DFT results

Compound, System, Functional, Remark, Result
"amorphous mixed oxide of indium, gallium and zinc in the atomic proportions 2:3:1", "In atom (bonded to 4 O and 2 H; to 6 O without the defect; 1.91 Å from the defect) at an O vacancy holding two H (charge 0; as two H on metals; the missing O was bonded to 1 In and 2 Ga; nearest metals Ga at 2.0 Å, In at 2.1 Å, Ga at 2.5 Å, In at 3.0 Å and Ga at 3.4 Å)", LAK on r2SCAN geometries, "such values missed their lab check, which had only other elements; a learned potential made the glass", quadrupole coupling constant C_Q of ¹¹⁵In 347 MHz
single phosphorus atom on the (0001) face of rhenium, -, transition-state theory on r2SCAN+rVV10, this method missed its lab check on barriers, "rate constant k_hop(25 °C) per path, easiest direction 1.4e+09 s⁻¹; rate constant k_hop(100 °C) per path, easiest direction 7e+09 s⁻¹; rate constant k_hop(250 °C) per path, easiest direction 4.4e+10 s⁻¹; rate constant k_hop(400 °C) per path, easiest direction 1.2e+11 s⁻¹"